Calculated properties

When HgZn$_{3}$S$_{2}$Se$_{2}$ in Pm (+1% uniaxial strain parallel to [100]) is calculated with HSE06 hybrid DFT (remark: without LO-TO splitting), the highest-frequency Γ mode without LO–TO splitting is 313 cm^-1.